Computed values

r2SCAN gives Nb5Mo4Ru(110) (P4/mmm, no. 123) (9.0 Å thick layer) a mean distance to the nearest neighbour of 2.688 Å, a distance between the film's outermost nuclei of 6.730 Å and a shortest distance between two atoms of 2.552 Å.

PBEsol gives the (010) facet of suredaite (PbSnS3) (7.8 Å thick layer) a mean distance to the nearest neighbour of 2.466 Å, a distance between the film's outermost nuclei of 8.380 Å and a shortest distance between two atoms of 2.369 Å.

HSE06 predicts that BaSrCdPBi(100) (Cmc2_1, no. 36) (4.6 Å thick layer) has a mean distance to the nearest neighbour of 2.822 Å, a distance between the film's outermost nuclei of 2.449 Å and a shortest distance between two atoms of 2.587 Å.

r2SCAN predicts that the (110) surface of SrRh2SiGe (P4/nmm) (6.3 Å film) has a mean distance to the nearest neighbour of 2.568 Å, a distance between the film's outermost nuclei of 4.423 Å and a shortest distance between two atoms of 2.337 Å.

r2SCAN gives the (100) surface of InGaBSb3 (Imm2) (6.2 Å film) a mean distance to the nearest neighbour of 2.521 Å, a distance between the film's outermost nuclei of 4.947 Å and a shortest distance between two atoms of 2.247 Å.

PBEsol gives a slab model of the (100) surface of BaGa3Al (ca. 11 Å thick, outermost aluminum exchanged for indium) a mean distance to the nearest neighbour of 2.793 Å, a height between the outermost atoms of 9.594 Å and a distance from a replaced site to the nearest atom of the rest of the film of 2.733 Å.

r2SCAN predicts that the (111) surface of Ti6In2O (Fm-3m) (4.8 Å film) has a mean distance to the nearest neighbour of 2.270 Å, a distance between the film's outermost nuclei of 3.067 Å and a shortest distance between two atoms of 2.067 Å.

r2SCAN gives the (001) surface of Ti6CrGa5 (Immm) (6.0 Å film) (remark: doubtful) a mean distance to the nearest neighbour of 2.733 Å, a distance between the film's outermost nuclei of 4.154 Å and a shortest distance between two atoms of 2.709 Å.

r2SCAN predicts that PtCu2Al(110) (F-43m, no. 216) (6.3 Å thick layer) has a mean distance to the nearest neighbour of 2.525 Å, a distance between the film's outermost nuclei of 4.262 Å and a shortest distance between two atoms of 2.488 Å.

PBEsol gives SrPdMnGe2(100) (I-4m2, no. 119) (8.5 Å thick layer) a mean distance to the nearest neighbour of 2.591 Å, a distance between the film's outermost nuclei of 6.629 Å and a shortest distance between two atoms of 2.419 Å.

HSE06 gives the (010) surface of PbSnSSe (Cm) (6.3 Å film) a mean distance to the nearest neighbour of 2.584 Å, a distance between the film's outermost nuclei of 4.049 Å and a shortest distance between two atoms of 2.339 Å.

r2SCAN predicts that the (010) surface of Sc6SiSe5 (C2/m) (11.5 Å film) has a mean distance to the nearest neighbour of 2.631 Å, a distance between the film's outermost nuclei of 9.912 Å and a shortest distance between two atoms of 2.517 Å.

r2SCAN predicts that MgMo2Si2(100) (P4/mbm, no. 127) (13.2 Å thick layer) has a mean distance to the nearest neighbour of 2.490 Å, a distance between the film's outermost nuclei of 11.80 Å and a shortest distance between two atoms of 2.408 Å.

r2SCAN gives the (001) surface of Y3Cu4Si2 (C2/m) (23.0 Å film) a mean distance to the nearest neighbour of 2.554 Å, a distance between the film's outermost nuclei of 20.45 Å and a shortest distance between two atoms of 2.316 Å.

HSE06+D3 predicts that an ultrathin sheet of SrI2 (R-3m, no. 166) (layer count 3) has a mean distance to the nearest neighbour of 3.294 Å, a height between the outermost atoms of 17.76 Å and a mean spacing of the layers of 7.098 Å.

r2SCAN predicts that ZrTi3Ge2(100) (I4mm, no. 107) (7.4 Å thick layer) has a mean distance to the nearest neighbour of 2.661 Å, a distance between the film's outermost nuclei of 5.932 Å and a shortest distance between two atoms of 2.549 Å.

r2SCAN gives theta-Al2O3(100) (17.2 Å thick layer) a mean distance to the nearest neighbour of 1.783 Å, a distance between the film's outermost nuclei of 15.33 Å and a shortest distance between two atoms of 1.744 Å.

r2SCAN+D3(BJ) gives an ultrathin sheet of ZrTaSn2Se8 (P2/m, no. 10) (1-layer) a mean distance to the nearest neighbour of 2.646 Å, a height between the outermost atoms of 3.265 Å, a lattice constant a of 3.726 Å and a lattice constant b of 13.42 Å.

HSE06 gives BaC2(010) (C2/c, no. 15) (4.7 Å thick layer) a mean distance to the nearest neighbour of 1.755 Å, a distance between the film's outermost nuclei of 2.742 Å and a shortest distance between two atoms of 1.252 Å.

r2SCAN predicts that YTi2Ga2(100) (I4/mmm, no. 139) (8.0 Å thick layer) has a mean distance to the nearest neighbour of 2.660 Å, a distance between the film's outermost nuclei of 6.083 Å and a shortest distance between two atoms of 2.461 Å.

r2SCAN predicts that Ir3Rh5(110) (P4/mmm, no. 123) (3.8 Å thick layer) has a mean distance to the nearest neighbour of 2.531 Å, a distance between the film's outermost nuclei of 1.863 Å and a shortest distance between two atoms of 2.477 Å.

r2SCAN predicts that the (001) surface of Pd5Al2 (C2/c) (7.1 Å film) has a mean distance to the nearest neighbour of 2.460 Å, a distance between the film's outermost nuclei of 5.972 Å and a shortest distance between two atoms of 2.393 Å.

r2SCAN predicts that CaPtP(001) (P2_13, no. 198) (9.3 Å thick layer) has a mean distance to the nearest neighbour of 2.480 Å, a distance between the film's outermost nuclei of 8.672 Å and a shortest distance between two atoms of 2.240 Å.

r2SCAN gives Ca2AuGa(010) (Amm2, no. 38) (8.2 Å thick layer) a mean distance to the nearest neighbour of 2.809 Å, a distance between the film's outermost nuclei of 6.298 Å and a shortest distance between two atoms of 2.512 Å.

HSE06 gives the (010) surface of MgZn2O3 (Pmn21) (9.6 Å film) a mean distance to the nearest neighbour of 1.924 Å, a distance between the film's outermost nuclei of 8.034 Å and a shortest distance between two atoms of 1.864 Å.

PBEsol predicts that Fe11Si(010) (Cmmm, no. 65) (11.8 Å thick layer) has a mean distance to the nearest neighbour of 2.387 Å, a distance between the film's outermost nuclei of 9.854 Å and a shortest distance between two atoms of 2.336 Å.

r2SCAN gives Pb2AuI7(100) (P-1, no. 2) (17.3 Å thick layer) a mean distance to the nearest neighbour of 2.876 Å, a distance between the film's outermost nuclei of 16.44 Å and a shortest distance between two atoms of 2.649 Å.

HSE06 gives Mg2CdZn2Se5(100) (Imm2, no. 44) (4.1 Å thick layer) a mean distance to the nearest neighbour of 2.429 Å, a distance between the film's outermost nuclei of 2.929 Å and a shortest distance between two atoms of 2.375 Å.

r2SCAN gives Hf2Ti3Ge4(010) (P2_1/c, no. 14) (10.3 Å thick layer) a mean distance to the nearest neighbour of 2.597 Å, a distance between the film's outermost nuclei of 9.119 Å and a shortest distance between two atoms of 2.533 Å.

PBEsol gives NbIr(001) (P2_1/m, no. 11) (14.6 Å thick layer) a mean distance to the nearest neighbour of 2.668 Å, a distance between the film's outermost nuclei of 12.52 Å and a shortest distance between two atoms of 2.650 Å.

r2SCAN gives Fe4Ni3(11-20) (R3m, no. 160) (3.7 Å thick layer) a mean distance to the nearest neighbour of 2.358 Å, a distance between the film's outermost nuclei of 2.462 Å and a shortest distance between two atoms of 2.239 Å.

HSE06 gives Cs2TlSb(010) (P2_1/m, no. 11) (7.1 Å thick layer) a mean distance to the nearest neighbour of 3.309 Å, a distance between the film's outermost nuclei of 6.226 Å and a shortest distance between two atoms of 2.668 Å.